Relaxed structures from a DFT study of interstitial O near the interface of amorphous Al2O3 on bixbyite In2O3(001)

They can include metastable forms and reference structures, such as a clean host or a free molecule. Learned potentials proposed many of the starting structures, and made any amorphous part.

A periodic cell (Al44In48O139), relaxed in r2SCAN:
231
Lattice="10.1571 0 0 0 10.1571 0 0 0 26.5713" pbc="T T T"
O 6.49 4.071 0.1
O 1.944 4.53 0.243
O 3.874 9.501 0.351
In 2.675 7.786 0.932
In 7.887 2.711 1.067
In 0.076 4.983 1.062
In 7.601 7.784 1.135
In 0.2 9.843 1.054
In 5.279 0.602 1.25
In 2.661 2.793 1.217
In 5.342 5.501 1.209
O 9.315 1.251 2.081
O 4.16 4.107 2.133
O 1.195 6.458 2.126
O 6.305 9.13 2.14
O 4.005 6.828 2.325
O 1.713 9.177 2.392
O 6.544 1.8 2.532
O 8.74 4.156 2.454
O 6.79 6.359 2.509
O 9.072 8.671 2.46
O 3.632 1.398 2.568
O 1.354 3.658 2.67
In 7.804 0.136 3.324
In 2.642 5.268 3.292
In 5.001 2.854 3.588
In 0.478 7.769 3.643
In 9.954 2.687 3.669
In 5.534 7.766 3.679
In 2.638 0.141 3.964
In 7.813 5.245 4.048
O 1.311 1.716 4.823
O 6.478 3.744 4.798
O 9.131 6.798 4.798
O 4.017 8.709 4.772
O 5.086 1.235 4.877
O 8.714 1.269 4.862
O 3.671 4.098 4.862
O 1.741 6.345 4.88
O 6.871 9.109 4.86
O 6.321 6.437 5.248
O 1.246 9.105 5.199
O 9.207 4.019 5.261
O 3.785 1.128 5.596
In 0.143 0.493 6.223
In 7.73 2.66 6.216
In 2.591 2.794 6.222
In 5.223 4.89 6.239
In 0.155 5.579 6.22
In 7.796 7.74 6.229
In 2.678 7.771 6.22
In 5.322 9.81 6.285
O 1.23 4.063 7.243
O 4.099 6.416 7.206
O 9.207 9.105 7.197
O 6.343 1.298 7.262
O 1.701 1.279 7.587
O 9.105 1.723 7.635
O 6.784 4.092 7.558
O 8.744 6.327 7.566
O 1.344 6.811 7.647
O 3.666 9.145 7.585
O 4.008 3.656 7.66
O 6.466 8.668 7.691
In 7.778 0.155 8.445
In 2.682 5.238 8.457
In 0.484 2.675 8.785
In 5.557 2.672 8.781
In 4.864 7.753 8.794
In 9.961 7.765 8.779
In 2.683 0.152 9.1
In 7.765 5.216 9.098
O 4.01 1.716 9.937
O 9.107 3.643 9.883
O 6.42 6.79 9.864
O 1.338 8.744 9.9
O 6.795 1.258 9.985
O 1.71 4.108 9.993
O 3.632 6.36 9.99
O 8.736 9.19 9.96
O 6.358 4.038 10.307
O 9.192 6.414 10.337
O 4.089 9.139 10.34
O 1.25 1.343 10.368
In 5.192 0.517 11.347
In 7.775 2.695 11.299
In 0.135 4.862 11.312
In 5.253 5.581 11.304
In 2.684 7.812 11.32
In 7.731 7.771 11.297
In 0.126 9.979 11.326
In 2.675 2.662 11.357
O 4.135 4.014 12.18
O 6.285 9.114 12.247
O 1.23 6.416 12.345
O 9.178 1.355 12.39
O 6.802 6.35 12.623
O 6.418 1.801 12.664
O 8.746 4.106 12.651
O 4.028 6.859 12.699
O 9.097 8.749 12.661
O 1.681 9.174 12.682
O 1.351 3.634 12.76
O 3.618 1.289 12.856
In 7.675 0.117 13.442
In 2.726 5.257 13.383
In 0.403 7.719 13.819
In 4.914 2.726 13.875
In 9.983 2.718 13.93
In 5.512 7.739 13.944
In 7.868 5.302 14.166
In 2.56 0.054 14.299
O 3.808 4.242 14.819
O 8.913 6.976 14.89
O 6.974 8.959 14.901
O 4.153 9.027 15.018
O 1.061 1.407 15.091
O 6.712 3.566 15.096
O 8.678 1.121 15.213
O 5.792 1.235 15.223
O 2.119 6.287 15.242
O 9.338 4.161 15.347
O 6.096 6.143 15.267
O 1.103 8.898 15.46
Al 7.247 1.994 15.794
Al 7.999 8.073 15.963
Al 4.773 0.125 16.104
Al 10.133 0.173 16.104
O 3.338 1.155 16.278
Al 6.027 4.737 16.268
Al 3.052 4.931 16.286
O 1.598 3.87 16.426
Al 1.913 2.089 16.733
Al 0.054 4.778 16.728
Al 1.676 7.316 16.665
O 9.135 9.062 16.937
O 4.628 4.09 17.124
O 0.12 6.509 17.209
O 7.465 4.872 17.397
O 7.063 7.6 17.368
O 0.625 1.081 17.54
O 7.304 2.056 17.561
O 2.861 6.132 17.633
O 5.576 9.888 17.596
O 1.468 8.509 18.029
O 9.764 3.938 18.325
Al 8.002 3.467 18.417
Al 7.592 6.315 18.407
Al 9.871 8.129 18.368
O 2.45 2.775 18.475
Al 4.17 3.198 18.562
Al 5.857 8.293 18.585
Al 6.515 0.809 18.719
O 4.145 7.999 18.99
Al 0.758 0.704 19.277
O 5.015 1.813 19.38
Al 1.095 3.588 19.358
Al 3.37 6.227 19.391
O 6.208 6.59 19.403
Al 2.6 8.72 19.358
O 8.903 6.948 19.453
O 6.821 9.403 19.607
O 9.746 9.531 19.617
O 6.932 3.907 19.722
O 4.286 4.567 19.655
O 2.46 0.272 19.766
O 7.723 1.446 20.04
O 0.305 2.191 20.174
O 1.881 4.873 20.266
O 2.109 7.323 20.3
Al 5.945 5.311 20.596
Al 8.24 9.832 20.661
Al 3.935 1.019 20.77
Al 6.491 2.566 20.915
O 4.291 6.265 21.215
Al 8.569 6.782 21.254
Al 3.69 4.251 21.419
O 3.104 2.484 21.508
Al 9.263 2.27 21.561
Al 1.662 6.169 21.639
O 5.538 1.227 21.733
O 7.311 5.676 21.734
O 5.448 3.946 21.787
O 7.904 8.37 21.796
O 3.741 9.504 21.77
O 9.173 0.539 22.015
O 10.053 6.119 22.001
O 7.758 2.948 22.107
Al 3.989 7.729 22.183
O 0.15 3.393 22.505
O 2.502 4.684 22.704
Al 1.832 2.862 22.808
O 1.497 0.978 22.936
O 2.403 7.36 22.86
Al 6.935 4.242 23.081
Al 2.941 0.005 23.2
Al 6.947 8.298 23.333
Al 0.011 0.082 23.392
Al 9.952 4.959 23.4
Al 5.737 1.198 23.477
O 5.22 7.753 23.478
O 0.115 8.578 23.945
O 6.906 10.027 23.963
O 4.115 0.931 24.122
O 6.16 2.747 24.159
O 8.429 4.675 24.168
O 6.122 5.408 24.157
O 7.955 7.379 24.424
Al 1.757 7.719 24.535
O 1.674 3.148 24.59
O 0.854 5.882 24.555
O 2.498 9.367 24.657
O 9.496 1.061 24.77
Al 4.831 6.386 24.865
Al 2.329 4.874 25.129
O 4.112 4.611 25.299
Al 7.486 5.801 25.257
Al 7.926 0.361 25.358
O 3.14 6.837 25.443
Al 9.449 7.779 25.384
Al 0.474 2.257 25.553
Al 5.27 3.294 25.572
Al 3.235 0.493 25.744
O 6.024 6.785 26.26
O 0.875 8.086 26.317
O 8.609 9.159 26.295
O 4.217 2.034 26.434
O 1.592 1.181 26.517
O 6.933 1.191 26.479
O 9.601 3.241 26.532
O 8.787 6.355 26.538

A periodic cell (Al44In48O139), relaxed in r2SCAN:
231
Lattice="10.1571 0 0 0 10.1571 0 0 0 26.5713" pbc="T T T"
O 6.486 4.037 0.101
O 1.95 4.523 0.238
O 3.872 9.474 0.329
In 2.668 7.768 0.922
In 0.199 9.83 1.042
In 7.86 2.695 1.091
In 0.075 4.964 1.052
In 7.589 7.756 1.121
In 5.278 0.578 1.23
In 2.693 2.796 1.21
In 5.333 5.436 1.234
O 9.292 1.238 2.065
O 1.183 6.441 2.116
O 6.298 9.101 2.115
O 4.191 4.035 2.202
O 3.994 6.797 2.312
O 9.06 8.661 2.45
O 1.708 9.163 2.382
O 3.647 1.345 2.515
O 8.721 4.139 2.457
O 6.779 6.341 2.506
O 6.49 1.748 2.605
O 1.351 3.637 2.657
In 7.808 0.123 3.309
In 2.639 5.255 3.284
In 9.939 2.675 3.64
In 0.463 7.764 3.629
In 5.511 7.766 3.648
In 4.903 2.684 3.745
In 2.661 0.14 3.95
In 7.78 5.225 4.04
O 3.996 8.726 4.729
O 1.301 1.673 4.762
O 6.436 3.682 4.816
O 9.085 6.814 4.784
O 6.774 9.194 4.842
O 8.72 1.275 4.851
O 3.63 4.154 4.866
O 1.706 6.36 4.858
O 4.074 1.329 5.235
O 9.207 4.029 5.244
O 6.309 6.443 5.216
O 1.239 9.113 5.181
In 2.567 2.705 6.103
In 0.133 0.486 6.206
In 7.769 2.698 6.229
In 5.224 4.913 6.217
In 0.136 5.598 6.199
In 2.673 7.783 6.174
In 7.736 7.777 6.202
In 5.217 9.985 6.204
O 6.38 1.328 7.196
O 1.304 4.09 7.206
O 4.049 6.415 7.168
O 9.168 9.116 7.162
O 4.223 3.264 7.332
O 1.703 1.291 7.549
O 8.721 6.358 7.547
O 3.635 9.2 7.523
O 9.124 1.734 7.627
O 6.798 4.119 7.571
O 1.282 6.895 7.603
O 6.395 8.733 7.613
In 7.765 0.146 8.397
In 2.515 5.417 8.517
O 4.077 4.034 8.601
In 4.852 7.782 8.741
In 0.504 2.713 8.759
In 9.921 7.806 8.772
In 5.708 2.648 8.874
In 2.693 0.177 9.087
In 7.776 5.238 9.102
O 6.407 6.817 9.833
O 4.06 1.683 9.945
O 9.116 3.649 9.869
O 1.329 8.771 9.885
O 8.722 9.208 9.941
O 6.859 1.231 9.995
O 1.644 4.171 10.015
O 3.605 6.453 9.996
O 1.272 1.377 10.337
O 9.19 6.438 10.332
O 4.099 9.151 10.309
O 6.449 4.06 10.38
In 2.706 2.706 11.306
In 7.829 2.699 11.325
In 0.123 4.887 11.333
In 5.25 5.603 11.266
In 7.721 7.786 11.289
In 2.691 7.86 11.332
In 0.133 10.007 11.304
In 5.193 0.51 11.359
O 4.147 4.04 12.158
O 6.287 9.119 12.252
O 9.211 1.367 12.401
O 1.231 6.443 12.353
O 6.805 6.359 12.613
O 9.1 8.769 12.64
O 6.438 1.8 12.657
O 8.775 4.118 12.672
O 4.035 6.876 12.696
O 1.68 9.212 12.675
O 3.628 1.311 12.849
O 1.381 3.643 12.759
In 7.687 0.123 13.445
In 2.736 5.274 13.377
In 0.399 7.746 13.81
In 4.929 2.739 13.858
In 10.021 2.738 13.941
In 5.518 7.742 13.943
In 7.874 5.315 14.165
In 2.572 0.077 14.294
O 3.83 4.257 14.809
O 8.919 6.99 14.885
O 6.979 8.965 14.901
O 4.16 9.04 15.009
O 1.073 1.413 15.1
O 6.724 3.573 15.088
O 8.688 1.123 15.213
O 5.801 1.245 15.217
O 2.138 6.29 15.246
O 6.109 6.15 15.268
O 9.347 4.168 15.356
O 1.111 8.906 15.453
Al 7.258 2.001 15.789
Al 8.002 8.079 15.963
Al 4.784 0.134 16.098
Al 10.14 0.176 16.105
O 3.349 1.161 16.284
Al 6.032 4.737 16.261
Al 3.064 4.936 16.28
O 1.612 3.872 16.425
Al 1.922 2.09 16.74
Al 0.068 4.779 16.735
Al 1.687 7.318 16.663
O 9.142 9.062 16.938
O 4.635 4.088 17.12
O 0.131 6.511 17.211
O 7.469 4.872 17.395
O 7.067 7.602 17.368
O 0.63 1.082 17.543
O 7.312 2.058 17.557
O 2.877 6.134 17.634
O 5.585 9.891 17.59
O 1.472 8.513 18.025
O 9.773 3.94 18.33
Al 8.008 3.469 18.415
Al 7.588 6.314 18.406
Al 9.877 8.123 18.365
O 2.455 2.774 18.479
Al 4.175 3.198 18.558
Al 5.862 8.297 18.58
Al 6.523 0.809 18.715
O 4.15 8.008 18.99
Al 0.758 0.696 19.277
O 5.021 1.814 19.379
Al 1.099 3.578 19.368
Al 3.403 6.241 19.386
O 6.2 6.585 19.397
Al 2.599 8.716 19.359
O 8.901 6.943 19.451
O 6.824 9.402 19.605
O 9.749 9.521 19.619
O 6.934 3.905 19.719
O 4.288 4.567 19.652
O 2.46 0.268 19.767
O 7.727 1.442 20.038
O 0.303 2.181 20.174
O 1.887 4.844 20.299
O 2.109 7.305 20.283
Al 5.942 5.304 20.594
Al 8.241 9.825 20.662
Al 3.936 1.013 20.767
Al 6.488 2.56 20.909
O 4.293 6.266 21.211
Al 8.566 6.776 21.253
Al 3.677 4.243 21.415
O 3.102 2.474 21.511
Al 9.26 2.262 21.558
Al 1.66 6.162 21.633
O 5.54 1.215 21.727
O 7.307 5.671 21.733
O 5.442 3.938 21.781
O 7.899 8.363 21.797
O 3.74 9.492 21.766
O 9.166 0.533 22.018
O 10.051 6.111 21.996
O 7.756 2.944 22.101
Al 3.99 7.72 22.19
O 0.149 3.385 22.501
O 2.512 4.673 22.728
Al 1.829 2.851 22.812
O 2.395 7.353 22.849
O 1.489 0.969 22.932
Al 6.931 4.231 23.076
Al 2.932 10.152 23.191
Al 6.944 8.287 23.336
Al 0.005 0.073 23.394
Al 9.946 4.95 23.394
Al 5.732 1.182 23.471
O 5.218 7.739 23.485
O 0.104 8.566 23.939
O 6.901 10.015 23.971
O 4.109 0.916 24.112
O 6.162 2.727 24.155
O 8.425 4.661 24.164
O 6.115 5.388 24.158
O 7.945 7.363 24.428
Al 1.749 7.706 24.526
O 1.663 3.136 24.594
O 0.844 5.874 24.551
O 2.486 9.355 24.646
O 9.492 1.051 24.775
Al 4.828 6.365 24.877
Al 2.328 4.864 25.114
O 4.111 4.593 25.31
Al 7.481 5.782 25.258
Al 7.923 0.349 25.363
O 3.132 6.818 25.428
Al 9.445 7.761 25.379
Al 0.467 2.248 25.564
Al 5.269 3.276 25.562
Al 3.226 0.476 25.736
O 6.017 6.741 26.276
O 0.871 8.071 26.308
O 8.606 9.142 26.291
O 4.219 2.013 26.415
O 1.589 1.169 26.518
O 6.938 1.172 26.501
O 9.586 3.224 26.543
O 8.785 6.335 26.535

A periodic cell (Al44In48O139), relaxed in r2SCAN:
231
Lattice="10.1571 0 0 0 10.1571 0 0 0 26.5713" pbc="T T T"
O 6.5 4.029 0.101
O 1.963 4.526 0.241
O 3.876 9.464 0.324
In 2.669 7.762 0.928
In 0.202 9.829 1.039
In 7.878 2.691 1.102
In 0.085 4.961 1.057
In 7.593 7.757 1.115
In 5.285 0.57 1.229
In 2.714 2.795 1.205
In 5.333 5.42 1.221
O 9.31 1.235 2.073
O 1.194 6.432 2.126
O 6.3 9.093 2.104
O 4.208 4.026 2.227
O 3.996 6.774 2.299
O 9.061 8.658 2.447
O 1.706 9.162 2.381
O 3.654 1.337 2.5
O 8.741 4.132 2.462
O 6.784 6.329 2.489
O 6.505 1.737 2.609
O 1.374 3.629 2.652
In 7.816 0.12 3.325
In 2.655 5.23 3.305
In 5.51 7.732 3.625
In 0.464 7.756 3.627
In 9.99 2.66 3.651
In 4.927 2.66 3.758
In 2.635 0.159 3.944
In 7.783 5.235 4.028
O 3.949 8.658 4.691
O 1.352 1.711 4.831
O 6.454 3.686 4.832
O 9.093 6.816 4.793
O 6.763 9.138 4.805
O 8.756 1.281 4.852
O 3.665 4.114 4.908
O 1.711 6.334 4.861
O 4.077 1.278 5.192
O 9.24 4.061 5.207
O 6.308 6.424 5.223
O 1.225 9.107 5.18
In 5.12 9.825 6.131
In 0.156 0.5 6.215
In 2.724 2.68 6.241
In 7.873 2.8 6.222
In 5.211 4.896 6.246
In 0.152 5.59 6.217
In 2.628 7.749 6.192
In 7.739 7.781 6.199
O 6.625 1.165 6.799
O 1.252 4.042 7.196
O 4.089 6.449 7.178
O 9.178 9.12 7.176
O 8.709 6.355 7.543
O 3.558 9.138 7.529
O 1.734 1.286 7.581
O 5.351 1.308 7.56
O 9.135 1.743 7.64
O 6.778 4.079 7.597
O 1.305 6.814 7.644
O 6.384 8.747 7.604
O 3.976 3.746 7.715
In 7.761 0.158 8.412
In 2.647 5.272 8.442
In 4.845 7.797 8.738
In 0.508 2.718 8.767
In 9.94 7.796 8.762
In 5.472 2.868 8.953
In 2.694 0.18 9.097
In 7.769 5.267 9.102
O 6.406 6.848 9.839
O 6.814 1.337 9.912
O 9.114 3.687 9.867
O 1.322 8.774 9.886
O 8.716 9.223 9.944
O 3.974 1.768 10.014
O 1.701 4.146 10.002
O 3.621 6.406 9.97
O 9.187 6.457 10.333
O 4.092 9.176 10.305
O 1.235 1.375 10.354
O 6.394 4.132 10.385
In 5.199 0.551 11.322
In 7.813 2.715 11.285
In 0.132 4.901 11.309
In 5.233 5.663 11.311
In 2.674 7.849 11.299
In 7.719 7.811 11.286
In 0.119 10.008 11.309
In 2.639 2.689 11.393
O 4.126 4.063 12.168
O 6.279 9.157 12.236
O 1.229 6.451 12.34
O 9.185 1.384 12.391
O 6.421 1.833 12.627
O 8.751 4.137 12.648
O 6.797 6.402 12.625
O 9.091 8.784 12.647
O 4.017 6.913 12.696
O 1.679 9.21 12.668
O 1.342 3.674 12.779
O 3.617 1.321 12.874
In 7.669 0.148 13.438
In 2.727 5.295 13.385
In 0.397 7.757 13.805
In 9.982 2.745 13.94
In 4.922 2.76 13.856
In 5.511 7.769 13.949
In 7.868 5.33 14.158
In 2.562 0.077 14.296
O 3.82 4.273 14.813
O 8.917 7.001 14.881
O 6.98 8.98 14.894
O 4.153 9.049 15.02
O 1.062 1.427 15.092
O 6.713 3.585 15.084
O 8.679 1.142 15.207
O 5.799 1.251 15.2
O 2.128 6.306 15.244
O 6.1 6.162 15.262
O 9.333 4.184 15.35
O 1.104 8.919 15.45
Al 7.246 2.014 15.788
Al 8.002 8.092 15.958
Al 4.778 0.151 16.097
Al 10.136 0.19 16.101
O 3.345 1.179 16.279
Al 6.027 4.752 16.26
Al 3.057 4.946 16.283
O 1.601 3.887 16.42
Al 1.915 2.105 16.733
Al 0.057 4.792 16.731
Al 1.681 7.33 16.663
O 9.137 9.078 16.933
O 4.631 4.099 17.119
O 0.123 6.524 17.207
O 7.466 4.883 17.39
O 7.066 7.612 17.361
O 0.626 1.094 17.538
O 7.303 2.069 17.553
O 2.869 6.145 17.632
O 5.585 9.903 17.583
O 1.468 8.524 18.023
O 9.767 3.95 18.325
Al 8.004 3.479 18.412
Al 7.588 6.325 18.401
Al 9.871 8.137 18.363
O 2.45 2.786 18.472
Al 4.171 3.205 18.556
Al 5.859 8.306 18.575
Al 6.519 0.818 18.713
O 4.147 8.017 18.983
Al 0.757 0.707 19.273
O 5.016 1.819 19.374
Al 1.095 3.59 19.363
Al 3.4 6.248 19.385
O 6.197 6.593 19.39
O 8.899 6.954 19.448
Al 2.598 8.725 19.357
O 6.821 9.409 19.601
O 9.746 9.534 19.615
O 6.93 3.913 19.714
O 4.285 4.574 19.65
O 2.459 0.277 19.764
O 7.723 1.45 20.03
O 0.302 2.192 20.17
O 1.883 4.854 20.293
O 2.108 7.313 20.28
Al 5.943 5.314 20.591
Al 8.238 9.835 20.659
Al 3.938 1.019 20.765
Al 6.492 2.568 20.906
O 4.296 6.275 21.206
Al 8.569 6.785 21.251
Al 3.682 4.248 21.413
O 3.106 2.48 21.508
Al 9.269 2.271 21.561
Al 1.662 6.169 21.63
O 5.544 1.222 21.722
O 7.309 5.68 21.728
O 5.446 3.946 21.778
O 7.902 8.372 21.794
O 3.743 9.498 21.76
O 9.169 0.541 22.014
O 10.053 6.117 21.995
O 7.764 2.954 22.093
Al 3.995 7.726 22.189
O 0.158 3.392 22.503
O 2.519 4.68 22.723
Al 1.838 2.858 22.814
O 2.398 7.359 22.844
O 1.493 0.974 22.929
Al 6.936 4.237 23.072
Al 2.935 10.155 23.187
Al 6.949 8.291 23.335
Al 0.009 0.077 23.391
Al 9.952 4.955 23.395
Al 5.736 1.183 23.467
O 5.223 7.744 23.483
O 0.109 8.57 23.936
O 6.907 10.02 23.969
O 4.114 0.917 24.108
O 6.17 2.729 24.147
O 8.429 4.665 24.16
O 6.12 5.391 24.153
O 7.951 7.365 24.424
O 0.85 5.877 24.549
Al 1.754 7.707 24.523
O 1.674 3.142 24.594
O 2.493 9.354 24.64
O 9.499 1.056 24.771
Al 4.836 6.366 24.875
Al 2.34 4.872 25.12
O 4.125 4.59 25.323
Al 7.487 5.784 25.255
Al 7.931 0.355 25.361
O 3.136 6.81 25.417
Al 9.451 7.762 25.376
Al 0.478 2.25 25.562
Al 5.283 3.269 25.562
Al 3.233 0.471 25.735
O 6.024 6.738 26.272
O 0.88 8.068 26.305
O 8.615 9.145 26.286
O 4.233 2.007 26.41
O 1.599 1.167 26.512
O 6.948 1.176 26.502
O 9.597 3.224 26.543
O 8.792 6.337 26.53

A periodic cell (Al44In48O139), relaxed in r2SCAN:
231
Lattice="10.1571 0 0 0 10.1571 0 0 0 26.5713" pbc="T T T"
O 6.492 4.046 0.109
O 1.941 4.53 0.235
O 3.872 9.498 0.349
In 2.667 7.776 0.899
In 0.18 9.84 1.029
In 7.877 2.702 1.103
In 0.072 4.972 1.057
In 7.585 7.772 1.129
In 2.679 2.805 1.219
In 5.333 5.473 1.196
In 5.273 0.592 1.268
O 9.312 1.246 2.087
O 1.175 6.461 2.108
O 4.17 4.086 2.153
O 6.302 9.115 2.15
O 3.998 6.811 2.252
O 1.687 9.158 2.348
O 8.745 4.142 2.463
O 6.782 6.338 2.503
O 9.057 8.668 2.452
O 3.653 1.402 2.573
O 6.511 1.77 2.611
O 1.367 3.666 2.67
In 7.816 0.125 3.334
In 2.638 5.322 3.28
In 4.962 2.85 3.646
In 0.452 7.761 3.634
In 9.994 2.677 3.673
In 5.529 7.725 3.667
In 2.61 0.077 3.899
In 7.81 5.231 4.045
O 3.94 8.515 4.697
O 1.41 1.712 4.818
O 6.487 3.729 4.801
O 9.1 6.8 4.788
O 8.77 1.26 4.861
O 3.649 4.358 4.881
O 1.659 6.367 4.871
O 6.843 9.13 4.873
O 4.223 0.685 5.119
O 1.232 9.11 5.18
O 9.231 4.011 5.255
O 6.352 6.44 5.259
O 4.391 2.055 5.511
In 0.194 0.501 6.228
In 7.768 2.67 6.212
In 2.589 2.879 6.206
In 0.147 5.59 6.22
In 2.674 7.743 6.21
In 7.814 7.743 6.23
In 5.228 4.923 6.253
In 5.372 9.74 6.349
O 6.388 1.276 7.208
O 4.116 6.45 7.244
O 9.229 9.111 7.196
O 1.221 4.087 7.258
O 1.755 1.313 7.57
O 9.142 1.728 7.634
O 6.802 4.085 7.553
O 8.753 6.33 7.573
O 3.671 9.154 7.579
O 4.007 3.719 7.707
O 1.35 6.82 7.657
O 6.507 8.642 7.739
In 7.816 0.166 8.442
In 2.687 5.262 8.48
In 0.506 2.688 8.788
In 5.56 2.678 8.752
In 4.865 7.753 8.821
In 9.971 7.77 8.787
In 2.694 0.161 9.096
In 7.769 5.218 9.102
O 4.023 1.722 9.931
O 9.117 3.647 9.883
O 6.426 6.786 9.879
O 1.349 8.753 9.903
O 6.8 1.27 9.956
O 1.715 4.117 10.006
O 3.633 6.369 10.022
O 8.749 9.198 9.966
O 6.362 4.039 10.303
O 9.199 6.42 10.342
O 4.094 9.147 10.343
O 1.262 1.348 10.362
In 5.205 0.526 11.338
In 7.78 2.701 11.29
In 0.139 4.866 11.319
In 5.264 5.579 11.313
In 2.69 7.822 11.334
In 7.739 7.775 11.301
In 0.136 9.986 11.329
In 2.686 2.668 11.356
O 4.143 4.017 12.187
O 6.293 9.121 12.242
O 9.184 1.361 12.385
O 1.234 6.422 12.353
O 6.81 6.355 12.631
O 6.425 1.805 12.654
O 8.75 4.108 12.653
O 4.034 6.864 12.711
O 9.104 8.755 12.665
O 1.685 9.182 12.687
O 1.359 3.636 12.764
O 3.626 1.293 12.854
In 7.681 0.121 13.44
In 2.731 5.261 13.388
In 0.406 7.724 13.824
In 4.921 2.729 13.874
In 9.988 2.722 13.93
In 5.518 7.743 13.948
In 7.875 5.304 14.17
In 2.567 0.062 14.301
O 3.816 4.246 14.823
O 8.919 6.979 14.895
O 6.98 8.963 14.9
O 4.158 9.033 15.02
O 1.066 1.411 15.093
O 6.717 3.569 15.095
O 8.683 1.124 15.21
O 5.8 1.237 15.218
O 2.125 6.29 15.247
O 6.102 6.146 15.271
O 9.344 4.162 15.351
O 1.11 8.902 15.461
Al 7.253 1.997 15.793
Al 8.003 8.076 15.963
Al 4.779 0.132 16.103
Al 10.139 0.175 16.105
O 3.345 1.163 16.279
Al 6.03 4.737 16.268
Al 3.058 4.935 16.289
O 1.605 3.875 16.43
Al 1.917 2.093 16.736
Al 0.059 4.78 16.733
Al 1.683 7.319 16.669
O 9.139 9.065 16.938
O 4.633 4.09 17.127
O 0.127 6.511 17.215
O 7.47 4.873 17.397
O 7.066 7.604 17.369
O 0.628 1.084 17.541
O 7.308 2.058 17.559
O 2.874 6.138 17.635
O 5.582 9.894 17.593
O 1.469 8.515 18.029
O 9.769 3.941 18.329
Al 8.006 3.469 18.419
Al 7.589 6.316 18.407
Al 9.873 8.128 18.368
O 2.452 2.776 18.479
Al 4.172 3.2 18.564
Al 5.861 8.299 18.582
Al 6.519 0.813 18.719
O 4.149 8.012 18.991
Al 0.758 0.703 19.276
O 5.017 1.816 19.382
Al 1.097 3.584 19.366
Al 3.399 6.243 19.389
O 6.199 6.588 19.397
Al 2.599 8.721 19.359
O 8.899 6.949 19.453
O 6.823 9.406 19.606
O 9.747 9.529 19.619
O 6.931 3.908 19.721
O 4.286 4.57 19.656
O 2.459 0.273 19.768
O 7.724 1.448 20.038
O 0.303 2.187 20.174
O 1.884 4.854 20.292
O 2.11 7.312 20.286
Al 5.943 5.31 20.597
Al 8.24 9.833 20.662
Al 3.935 1.018 20.771
Al 6.488 2.566 20.912
O 4.295 6.272 21.212
Al 8.566 6.784 21.255
Al 3.68 4.249 21.417
O 3.102 2.481 21.512
Al 9.262 2.27 21.56
Al 1.66 6.168 21.633
O 5.539 1.224 21.731
O 7.309 5.676 21.732
O 5.444 3.945 21.785
O 7.9 8.373 21.795
O 3.739 9.504 21.77
O 9.166 0.541 22.018
O 10.051 6.119 21.996
O 7.757 2.949 22.104
Al 3.989 7.73 22.185
O 0.151 3.393 22.501
O 2.513 4.683 22.724
Al 1.831 2.859 22.813
O 2.396 7.364 22.846
O 1.49 0.977 22.937
Al 6.934 4.237 23.079
Al 2.934 0.005 23.199
Al 6.945 8.3 23.334
Al 0.004 0.084 23.395
Al 9.949 4.958 23.395
Al 5.731 1.194 23.475
O 5.22 7.75 23.478
O 0.108 8.578 23.936
O 6.9 10.027 23.974
O 4.109 0.933 24.118
O 6.164 2.737 24.163
O 8.427 4.67 24.164
O 6.119 5.399 24.154
O 7.954 7.373 24.416
O 0.847 5.883 24.547
Al 1.748 7.717 24.52
O 1.668 3.146 24.593
O 2.497 9.362 24.655
O 9.491 1.06 24.778
Al 4.832 6.379 24.863
Al 2.332 4.875 25.118
O 4.118 4.605 25.319
Al 7.486 5.799 25.251
Al 7.918 0.365 25.368
O 3.135 6.825 25.416
Al 9.445 7.77 25.375
Al 0.47 2.259 25.562
Al 5.273 3.281 25.576
Al 3.233 0.492 25.745
O 6.029 6.772 26.254
O 0.87 8.08 26.298
O 8.602 9.151 26.289
O 4.221 2.023 26.433
O 1.591 1.18 26.52
O 6.938 1.178 26.518
O 9.588 3.231 26.542
O 8.783 6.35 26.533
